formula  method  lattice constant a [Å]  density [g/cm³]  mean distance to the nearest neighbour [Å]  shortest distance from Ga to its first shell of neighbours [Å]  longest distance from Ga to its first shell of neighbours [Å]  expt.
L21 Ni$_{2}$MnGa  GGA-PBEsol  5.711  8.630  2.473  2.473  2.473  a = 5.825 Å (L2_1, 298 K), density = 8.14 g/cm³ (L2_1, powder, X-ray density from cell with a = 5.823 A, X-ray diffraction)